Computed values

RPBE ΔSCF on r²SCAN+rVV10 geometries run on bare Ru(0001), Cl atom (bonded to 3 Ru of the surface; one of 3 alike) of reacted Si2Cl6 (split into ClSi (on Ru), 3 × Cl (on Ru) and Cl2Si (on Ru)), coverage 0.99 per nm² (remark: its lab check passed, but had no case like this; other products may be lower) finished: Cl 2p3/2 XPS peak position on a Fermi-referenced binding-energy scale calibrated with one measured line = 198.94 eV
r²SCAN ΔSCF on r²SCAN+rVV10 geometries run on bare NiSi (010) substrate (Pnma axes, b < a, c), Cl atom (bonded to Mo, and to Ni of the surface) of intact adsorbed MoOCl4, surface concentration Γ = 0.89 nm⁻² (remark: its lab check passed, but had no case like this; the thin slab distorts; the surface is metastable, as it has a lower form; at best metastable, as a reacted form is lower) finished: Cl 2p3/2 XPS peak position on a Fermi-referenced binding-energy scale calibrated with one measured line = 198.30 eV
PBEsol ΔSCF on r²SCAN+rVV10 geometries run on clean C54-TiSi2(001) slab, Cl atom (in Cl4Ta; bonded to Ta, and to Ti of the surface; Cl-Ta 2.53 Å, Cl-surface Ti 2.90 Å) of reacted TaCl5 (split into Cl4Ta (on Si and Ti) and Cl (on Ti)), surface concentration Γ = 0.64 nm⁻² (remark: its lab check passed, but had no case like this; the thin slab distorts; the surface is metastable, as it has a lower form; other products may be lower) finished: Cl 2p3/2 XPS peak position on a Fermi-referenced binding-energy scale calibrated with one measured line = 198.88 eV
HSE06 ΔSCF on r²SCAN+rVV10 geometries run on clean β-Si3N4(0001) surface, Cl atom (bonded to Al) of intact adsorbed AlCl3, surface concentration Γ = 0.67 nm⁻² (remark: its lab check passed, but had no case like this; the surface is metastable, as it has a lower form; at best metastable, as a reacted form is lower) finished: Cl 2p3/2 XPS binding energy referred to the vacuum level of the surface before adsorption and calibrated to a single measured peak = 205.44 eV
HSE06 ΔSCF on r²SCAN+rVV10 geometries run on OH-terminated α-cristobalite SiO2(101) bearing 4.9 single Si–OH groups per square nanometer, Cl atom (in C2H5Cl3Mo; bonded to Mo; accepting an H bond from O) of the adsorbed product of the step O-MoCl4* + BEt3 → O-MoEtCl3* + BEt2Cl (earlier: MoCl5 binds at O-H and loses Cl as HCl), surface concentration Γ = 0.61 nm⁻² (remark: its lab check passed, but had no case like this; the product may have lower forms) finished: Cl 2p3/2 XPS binding energy referred to the vacuum level of the surface before adsorption and calibrated to a single measured peak = 205.27 eV
r²SCAN ΔSCF on r²SCAN+rVV10 geometries run on bare a-InGaZnO4 surface, Cl atom (bonded to Ga of the surface) of reacted SiH2Cl2 (split into ClH2Si (on O and Zn) and Cl (on Ga)), surface concentration Γ = 0.86 nm⁻² (remark: its lab check passed, but had no case like this; one small patch, and a learned potential made the glass; other products may be lower) finished: Cl 2p3/2 XPS binding energy referred to the vacuum level of the surface before adsorption and calibrated to a single measured peak = 204.73 eV
RPBE ΔSCF on r²SCAN+rVV10 geometries run on Mo(110), with half a layer of O in threefold hollows (2×1), Cl atom (bonded to Mo; Cl-Mo 2.23 Å; one of 2 alike) of intact adsorbed MoCl5, coverage 0.89 per nm² (remark: its lab check passed, but had no case like this; partly dissociated, with a bond stretched by over 18%; at best metastable, as a reacted form is lower) finished: Cl 2p3/2 XPS peak position on a Fermi-referenced binding-energy scale calibrated with one measured line = 198.34 eV
HSE06 ΔSCF on r²SCAN+rVV10 geometries run on bare a-Al2O3 surface, Cl atom (bonded to Hf; Cl-Hf 2.35 Å) of intact adsorbed HfCl4, surface concentration Γ = 0.90 nm⁻² (remark: its lab check passed, but had no case like this; one small patch, and a learned potential made the glass; at best metastable, as a reacted form is lower) finished: Cl 2p3/2 XPS binding energy referred to the vacuum level of the surface before adsorption and calibrated to a single measured peak = 204.11 eV
r²SCAN ΔSCF on r²SCAN+rVV10 geometries run on bare NiAl(110) surface, Cl atom (bonded to W) of intact adsorbed WCl5, surface concentration Γ = 1.08 nm⁻² (remark: its lab check passed, but had no case like this; a charge-transfer final state, so the main line may lie higher; may include a change of magnetic state) finished: Cl 2p3/2 XPS peak position on a Fermi-referenced binding-energy scale calibrated with one measured line = 197.21 eV
PBEsol ΔSCF on r²SCAN+rVV10 geometries run on bare TiN(100) surface, Cl atom (bonded to Ti of the surface) of reacted SiHCl3 (split into Cl2HSi (on Ti) and Cl (on Ti)), surface concentration Γ = 0.86 nm⁻² (remark: its lab check passed, but had no case like this; other products may be lower) finished: Cl 2p3/2 XPS peak position on a Fermi-referenced binding-energy scale calibrated with one measured line = 197.99 eV
HSE06 ΔSCF on r²SCAN+rVV10 geometries run on bare Si(100) p(2×2) surface with tilted dimers, Cl atom (in ClMoO2; bonded to Mo) of the adsorbed product of the step MoO2Cl2 → MoO2Cl* + Cl*, surface concentration Γ = 0.85 nm⁻² (remark: its lab check passed, but had no case like this; the product may have lower forms; less sure, as electrons probably drifted into a level that the hole pulls down) finished: Cl 2p3/2 XPS binding energy referred to the vacuum level of the surface before adsorption and calibrated to a single measured peak = 203.96 eV
HSE06 ΔSCF on r²SCAN+rVV10 geometries run on monoclinic HfO2(-111) hydroxylated to 2.3 bridged and 2.3 terminal OH groups/nm², Cl atom (bonded to Si; accepting an H bond from O) of intact adsorbed SiCl4, surface concentration Γ = 0.76 nm⁻² (remark: its lab check passed, but had no case like this; at best metastable, as a reacted form is lower) finished: Cl 2p3/2 XPS binding energy referred to the vacuum level of the surface before adsorption and calibrated to a single measured peak = 204.21 eV
PBEsol ΔSCF on r²SCAN+rVV10 geometries run on bare RuAl(110), Cl atom (bonded to W, and to Ru of the surface; one of 4 alike) of intact adsorbed WCl5, coverage 1.00 per nm² (remark: its lab check passed, but had no case like this; at best metastable, as a reacted form is lower) finished: Cl 2p3/2 XPS peak position on a Fermi-referenced binding-energy scale calibrated with one measured line = 198.64 eV
r²SCAN ΔSCF on r²SCAN+rVV10 geometries run on pristine W(110), Cl atom (in Cl4Mo; bonded to Mo, and to W of the surface; one of 2 alike) of the adsorbed product of the step MoCl5 → MoCl4* + Cl*, surface concentration Γ = 0.88 nm⁻² (remark: its lab check passed, but had no case like this; the product may have lower forms) finished: Cl 2p3/2 XPS peak position on a Fermi-referenced binding-energy scale calibrated with one measured line = 198.90 eV
r²SCAN ΔSCF on r²SCAN+rVV10 geometries run on hydroxylated (-111) surface of monoclinic ZrO2 with 4.5 bridging OH groups per nm², Cl atom (in Cl2HSi; bonded to Si, and to Zr of the surface) of reacted SiHCl3 (split into Cl2HSi (on O and Zr) and Cl (on Zr)), surface concentration Γ = 0.75 nm⁻² (remark: its lab check passed, but had no case like this; other products may be lower) finished: Cl 2p3/2 XPS binding energy referred to the vacuum level of the surface before adsorption and calibrated to a single measured peak = 203.81 eV
r²SCAN ΔSCF on r²SCAN+rVV10 geometries run on 0.25 ML O(fcc)/Ir(111)-(2×2), Cl atom (bonded to Hf; one of 2 alike) of intact adsorbed HfCl4, surface concentration Γ = 0.98 nm⁻² (remark: its lab check passed, but had no case like this) finished: Cl 2p3/2 XPS peak position on a Fermi-referenced binding-energy scale calibrated with one measured line = 197.95 eV
r²SCAN ΔSCF on r²SCAN+rVV10 geometries run on bare AlN(10-10), Cl atom (bonded to Hf, and to Al of the surface; one of 4 alike) of intact adsorbed HfCl4, coverage 1.08 per nm² (remark: its lab check passed, but had no case like this) finished: Cl 2p3/2 XPS binding energy referred to the vacuum level of the surface before adsorption and calibrated to a single measured peak = 204.49 eV
r²SCAN ΔSCF on HSE06 geometries run on SiO2/Si(001) stack (structure 2), added Cl atom (bonded to 2 Si at 2.25 to 2.26 Å with an angle of 105°; 0.2 Å into the Si from the interface) at a regular Si-Si bond with added Cl (charge +1; 1.5 Å into the Si from the interface) in a stack (remark: atoms' shifts narrowly missed their lab check; one small model of the interface; the named bond stays whole, and another breaks) finished: Si-VBM-referenced Cl 2p3/2 binding energy Eb with single-line calibration to experiment = 200.41 eV